Simulation summary

| Formula | Symmetry | Case | Method | Result |
|---|---|---|---|---|
| Hg2Zn5Se7 | Imm2 | - | LDA | computed gap between filled and empty levels 0.187 eV |
| CdZn2O3 | P21 | neutral Zn vacancy (site 1 of 2), 24-atom cell | CAM-B3LYP | net spin moment of the cell 2 μB |
| Ti₆WIr₅ | Cmmm, no. 65 | neutral V_Ir center (site 2 of 3), 36-atom cell, chemical potentials of the pure elements | r²SCAN | formation energy 2.4 eV |
| Nb2WMo6 | C2/m | (100) surface, 6.1 Å film | HSE06 | work function 3.9 eV |